DFT-HSE06 gives Tl2SnZn2Te4 (space group C2/m) a theoretical smallest direct gap of 1.297 eV.

DFT-HSE06 predicts that RbNaLiSb (space group R3m) has a theoretical smallest direct gap of 0.676 eV.

DFT-HSE06 predicts that Al8P4As3Sb (space group P3m1) (-0.75% uniaxial strain along [11-20]) has a theoretical smallest direct gap of 1.155 eV, an energy relative to the unstrained cell of 0.489 meV/atom and a uniaxial stress, positive in tension of -0.922 GPa.

DFT-HSE06 gives stannite Cu2CdSnTe4 (under uniaxial strain of +2.25% in the [100] direction, other dimensions fixed) a theoretical smallest direct gap of 0.653 eV, an energy relative to the unstrained cell of 2.965 meV/atom and a uniaxial stress, positive in tension of 1.369 GPa.

B3PW91 predicts that orthorhombic Al4P3Sb (space group Amm2) (under uniaxial strain of -3.6% in the [100] direction, other dimensions fixed) has a theoretical smallest direct gap of 1.159 eV.

GLLB-SC gives theta-Al2O3 (space group C2/m) (at 4.5 GPa) a theoretical smallest direct gap of 8.582 eV. When Al2O3 (α (sapphire), R-3c) at ambient pressure is measured, the band gap is 8.8 eV.

DD-r2SCANH gives BaS2 (space group I4/mcm) (+0.5% biaxial strain in the (001) plane) a theoretical smallest direct gap of 3.243 eV.

r2SCAN50 gives rhombohedral InGa4P3Sb2 (space group R3m) a theoretical smallest direct gap of 2.376 eV.